Calculations on EtCp adsorbed on Ni/Si-terminated NiSi(010) (axes b < a < c) with rev-vdW-DF2 yield a minimum adsorbate–surface C–Si distance of 1.91 Å, a minimum adsorbate–surface C–Ni distance of 2.12 Å and a longest intra-adsorbate C-C bond length of 1.57 Å.